Simulation summary

Calculations on I41/amd TiO2 (anatase) as a freestanding (001) slab 3 cation layers thick (pristine surface) with HSE06 on r2SCAN+rVV10 geometries (remark: not checked against measurements; these methods wrongly put other TiO2 phases below rutile) yield a ΔE vs. bulk rutile (P42/mnm) of 557.4 meV per cation and an E_bulk(parent crystal) − E_bulk(rutile, P42/mnm) of -91.7 meV per cation.